First-principles data

Task: estimate the DFT-PBE result for a vanadium-on-Hf substitution in C15 HfW₂ (site fraction 1/8).
Answer: lattice constant a 7.588 Å, mean distance from the doped site to its 16 nearest neighbours 3.166 Å and change in volume per atom -1.148 %